crystal  system  method  remark  result
bare, unpassivated (100) TiN  surface Ti atom (bonded to 5 N, and to N of the adsorbate; level with the adsorbate-free surface's top heavy atom; one of 2 alike) beside the adsorbed product of the step SiH(NMe2)3 → SiH(NMe2)2* + NMe2*, at a coverage of 0.86/nm²  PBEsol ΔSCF on r2SCAN+rVV10 geometries  its lab check passed, but had no case like this; the program warned about the relaxation's electronic state; its calibration, in a metal, may not carry over; the product may have lower forms  E_B(Ti 2p3/2) (E_F = 0, calibrated to one experimental line) 454.95 eV
anatase TiO2(001) hydroxylated to 4.7 terminal OH groups/nm²  surface Ti atom (bonded to 5 O, and to O of the adsorbate; 1.6 Å below the adsorbate-free surface's top heavy atom; one of 3 alike) beside intact adsorbed Hf(OMe)4, at a coverage of 0.78/nm²  r2SCAN ΔSCF on r2SCAN+rVV10 geometries  its lab check passed, but had no case like this; the real surface's full reconstruction is left out; its calibration, in a metal, may not carry over; less sure for a transition metal in a compound  Ti 2p3/2 BE (vs. E_vac of the adsorbate-free surface, one-point calibration to experiment) 463.40 eV